Simulation summary

DFT (r2SCAN) run on Na3LuI6 (R3) (remark: doubtful) finished: average electron effective mass = 1.44 m_0
DFT-PBEsol run on CaLaZn (Cm) (remark: doubtful: it relaxed to a cell whose proportions differ from the given one's by over 8%) finished: electronic density of states near the Fermi level (within about 0.4 eV) = 0.971 states/eV per atom
DFT (r2SCAN) run on ordered Rb0.5Na0.5IO3 (Pm) finished: frequency of the lowest Γ-point optical mode (negative values denote imaginary frequencies) = -55.89 cm-1, average electronic part of the relative permittivity = 3.207, static refractive index n(0) averaged over directions = 1.791
DFT (r2SCAN) run on TaVAu6 (Cmmm) finished: electronic density of states near the Fermi level (within about 0.2 eV) = 0.541 states/eV per atom, electron spin polarization in an energy window around EF = 49.59 %, maximum local spin moment = 2.588 μ_B
hybrid DFT (HSE06) run on ordered Cd0.8Zn0.2Se0.2Te0.8 (I-4m2) finished: formation energy = -0.63 eV atom⁻¹
revTPSS run on Li4RaSb2 (R-3m), biaxially strained by +0.5% in the (0001) plane finished: average volume per atom = 25.8 Å³ per atom
DFT (LDA) run on PbCd2STe2 (P3m1) finished: formation energy = -0.37 eV atom⁻¹
hybrid DFT (HSE06) run on TiIrGe (P-6m2) finished: bulk modulus B = 220 GPa